We ran LAK on Sr2AlSbO6 (space group Fm-3m) (+1.5% uniaxial strain along [110]) and found that its hole mass (harmonic mean over directions) is 0.997 m_e, its energy relative to the unstrained cell is 2.265 meV/atom and its uniaxial stress, positive in tension is 4.315 GPa.